{"formula": "SrWO4", "sg": "C2/c, No. 15", "xc": "DFT-HSE06", "theoretical widest gap near the Fermi level [eV]": 5.961, "theoretical gap between filled and empty levels [eV]": 5.961}
{"formula": "K3ScF6", "sg": "C2/m", "xc": "r²SCAN+rVV10", "electron effective mass [electron masses]": 0.60}
{"formula": "LaNiAl", "sg": "P21/c, No. 14", "case": "Si_Al defect, 1 in every 8 substituted", "xc": "DFT-HSE06", "density of states within about 0.4 eV of the Fermi level [states/eV per atom]": 0.422}
{"formula": "C15 YbIr2", "case": "neutral V_Yb defect, calculated in a cell of 24 atoms", "xc": "MGGAC", "remark": "doubtful: the average over energy may be far from the value at the Fermi level itself, and can even change the other way", "density of states within about 0.4 eV of the Fermi level [states/eV per atom]": 0.803}
{"formula": "PtCu", "sg": "I41/amd, No. 141", "case": "neutral V_Cu defect, supercell size: 32 atoms, chemical potential limit: Pt-rich", "xc": "MACE-MPA-0 (machine-learned potential)", "formation energy [eV]": 1.10}
{"formula": "tetragonal AgGaS2", "case": "Pd_Ag defect, 25% Pd doping", "xc": "vdW-DF2", "net spin moment of the cell [μB]": 1, "largest spin moment on one atom [μB]": 0.549}
{"formula": "CoAsS", "sg": "Pmn21, No. 31", "xc": "HISS", "density of states within about 0.4 eV of the Fermi level [states/eV per atom]": 0.002}
{"formula": "Zr5V2C2N5", "sg": "P1", "case": "neutral N vacancy (site 5 of 5), 28-atom cell, from the pure elements", "xc": "DFT (LDA)", "remark": "doubtful: it includes the strain energy of another functional's geometry", "formation energy [eV]": 4.20}
{"formula": "LaPdBi2", "sg": "C2/m, No. 12", "case": "Mg_Bi defect (4-fold site), 1 in every 16 substituted", "xc": "BEEF-vdW", "density of states within about 0.4 eV of the Fermi level [states/eV per atom]": 0.552}
{"formula": "Nb3WCN3", "sg": "P3m1, No. 156", "xc": "DFT-PBEsol", "formation energy [eV per atom]": -1.00}
{"formula": "Ag5Al", "sg": "C2/m, No. 12", "xc": "DFT-PBEsol", "density of states within about 0.4 eV of the Fermi level [states/eV per atom]": 0.270}
{"formula": "Fe13Si2(100) surface", "sg": "C2/m, No. 12", "case": "d_slab = 11.3 Å", "xc": "DFT-PBEsol", "density of states within about 0.2 eV of the Fermi level [states/eV per atom]": 0.910, "spin polarisation near the Fermi level [%]": 10.74, "largest spin moment on one atom [μB]": 2.504}
{"formula": "Ba5Sr4", "sg": "I4/mmm, No. 139", "xc": "DFT-r2SCAN", "density of states within about 0.4 eV of the Fermi level [states/eV per atom]": 1.418}
{"formula": "LaMnNP", "sg": "P4/nmm", "case": "Y substituting for La, 1 in 8", "xc": "DFT-PBEsol", "density of states within about 0.4 eV of the Fermi level [states/eV per atom]": 0.435, "spin polarisation near the Fermi level [%]": -14.65, "net spin moment of the cell [μB]": 11.75, "largest spin moment on one atom [μB]": 1.489}
{"formula": "Mn2FeB2", "sg": "P4/mbm, No. 127", "xc": "DFT-PBEsol", "lattice constant a [Å]": 5.362, "lattice constant c [Å]": 2.934, "density [g/cm³]": 7.373, "mean distance to the nearest neighbour [Å]": 2.019, "shortest distance between two atoms [Å]": 1.821}
{"formula": "TiMo3S7Te", "sg": "P3m1, No. 156", "case": "neutral V_S defect (site 5 of 7), calculated in a cell of 36 atoms", "xc": "r²SCAN+rVV10", "density of states within about 0.4 eV of the Fermi level [states/eV per atom]": 0.248, "spin polarisation near the Fermi level [%]": 25.67, "net spin moment of the cell [μB]": 1.912, "largest spin moment on one atom [μB]": 0.466}
{"formula": "Ti2VSi2Ge(010) surface", "sg": "Cmmm, No. 65", "case": "d_slab = 6.4 Å", "xc": "DFT-r2SCAN", "remark": "doubtful", "mean distance to the nearest neighbour [Å]": 2.564, "distance between the film's outermost nuclei [Å]": 4.555, "shortest distance between two atoms [Å]": 2.528}
{"formula": "Zr2NiAsP", "sg": "P63/mmc", "case": "(11-20) surface, 7.6 Å film", "xc": "r²SCAN+rVV10", "density of states within about 0.2 eV of the Fermi level [states/eV per atom]": 0.638}
{"formula": "NaLaFeWO6", "sg": "P21, No. 4", "case": "Ca_La defect, 1 in every 4 substituted", "xc": "r²SCAN+rVV10", "remark": "doubtful: it includes the strain energy of another functional's geometry", "substitution energy [eV]": 1.12}
{"formula": "Ca5As4P4(010) surface", "sg": "C2/m, No. 12", "case": "d_slab = 6.0 Å", "xc": "DFT-PBEsol", "theoretical smallest direct gap [eV]": 1.041}
{"formula": "andalusite (Al2SiO5)", "case": "Pb_Al defect (5-fold site), 1 in every 8 substituted", "xc": "DFT-r2SCAN", "remark": "doubtful: two programs disagree under PBEsol", "substitution energy [eV]": 8.52}
{"formula": "Si(010) surface", "sg": "P21/m, No. 11", "case": "d_slab = 3.8 Å, hydrogen termination", "xc": "DFT-HSE06", "theoretical smallest direct gap [eV]": 3.760, "surface energy relative to the bulk and H2 molecules [J/m²]": 0.059, "lab value": "bulk Si (Fd-3m): smallest direct gap = 3.4 eV (300 K)"}
{"formula": "brannerite UTi2O6(110) surface", "case": "d_slab = 6.8 Å", "xc": "DFT-r2SCAN", "surface energy [J/m²]": 0.83}
{"formula": "Y2Cu7Al", "sg": "P-4m2", "case": "Fe substituting for Cu (site 2 of 5), 1 in 28", "xc": "DFT-PBEsol", "density of states within about 0.4 eV of the Fermi level [states/eV per atom]": 0.562, "spin polarisation near the Fermi level [%]": -8.11, "largest spin moment on one atom [μB]": 2.430}